r2SCAN run on monoclinic Ca2HfBiO6 [C2/m, no. 12] finished: mean distance from the Ca site to its 12 nearest neighbours = 2.928 Å